Calculated properties

We ran r2SCAN ΔSCF on HSE06+D3(BJ) geometries on a Mo atom (bonded to 5 S at 2.36 to 2.39 Å; 2.4 Å from the defect's centre; 3.0 Å into the monolayer MoS2 from the other interface) at an S vacancy (charge 0; 1.5 Å into the monolayer MoS2 from the interface) in a stack of 1L MoS₂ covered by amorphous HfO₂ (remark: atoms' shifts narrowly missed their lab check; one small model of the interface) and found that its Mo 3d BE shift with respect to the mean line of pristine 1L MoS₂ is -0.15 eV.